Computed values

one F atom on freestanding h-BN monolayer with a 6-atom vacancy cluster (one hexagon) was studied in r2SCAN+rVV10 (remark: r2SCAN+rVV10 missed the one such barrier measured; the top is no saddle, but the path's highest minimum), where its energy relative to the free atom (at the transition state for passing through) equals -5.57 eV, its energy relative to ½ F2 (at the transition state for passing through) equals -4.73 eV and its energy relative to an adatom on the pristine sheet (at the transition state for passing through) equals -3.94 eV.